* RuAl(110) (clean surface), surface Ru atom (bonded to H, 6 Al and 4 Ru, and to Si of the adsorbate; 0.2 Å above the adsorbate-free surface's top heavy atom) beside intact adsorbed SiH3, coverage = 1.00/nm2: r2SCAN ΔSCF on r2SCAN+rVV10 geometries (remark: its lab check passed, but had no case like this; partly dissociated, with a bond stretched by over 18%; at best metastable, as a reacted form is lower) Ru 3d5/2 BE shift from the substrate signal 0.31 eV, initial-state contribution to the substrate-referenced ruthenium 3d5/2 binding-energy shift 0.31 eV, relaxation contribution to the Ru 3d5/2 chemical shift with respect to the substrate peak 0.00 eV
* hydroxylated ($\bar{1}$11) surface of monoclinic HfO$_2$ with 2.3 terminal and 2.3 bridging OH groups per nm², Ru atom (bonded to 7 C) of intact adsorbed tricarbonyl(1,3-cyclohexadiene)ruthenium, coverage = 0.76/nm2: HSE06 ΔSCF on r2SCAN+rVV10 geometries (remark: not checked against measurements; less sure for a transition metal in a compound) core-level Ru 3d5/2 binding-energy shift (relative to Ru bonded to 7 C in gaseous Ru(chd)(CO)3) -0.18 eV